We ran HSE12 on a 2D sheet of Hf3Ti2S5Se5 [Cm, No. 8] (2 layers) and found that its theoretical smallest direct gap is 1.087 eV. When a (010)-oriented film of RbAg2Cl3 (about 8 Å thick (on the ordered crystal's own axes)) is calculated with HISS, the theoretical smallest direct gap is 4.338 eV. When a 2D sheet of IrSF [P3m1, No. 156] (4 layers) is calculated with HSE06+D3(BJ), the theoretical smallest direct gap is 1.048 eV. When the (001) surface of CsI2Br [Pnma] (9.7 Å film) is calculated with HSEsol, the theoretical smallest direct gap is 2.922 eV. We ran HISS on the (100) surface of Zn2TaN3 [Cmc21] (9.7 Å film) and found that its theoretical smallest direct gap is 4.282 eV. We ran HSEsol+SOC on the barite-type TlO4Cl(001) surface (7.5 Å film) and found that its theoretical smallest direct gap is 5.987 eV. When the BeZnTe2(11-20) surface [P3m1, No. 156] (10.3 Å film) is calculated with HSE06, the theoretical smallest direct gap is 3.116 eV. We ran N12 on the SnPtS2Te2(110) surface [Imm2, No. 44] (10.8 Å film) and found that its theoretical smallest direct gap is 0.327 eV.